{"compound": "HfCp2N adsorbed on Hf/N-terminated HfN(100)", "method": "rev-vdW-DF2", "remark": "an adsorbate's ring lies on the surface, and has nearly left its metal", "Hf-H bond length within the adsorbate [Å]": 2.07, "C-H bond length within the adsorbate [Å]": 1.17, "Hf-N bond length within the adsorbate [Å]": 1.90}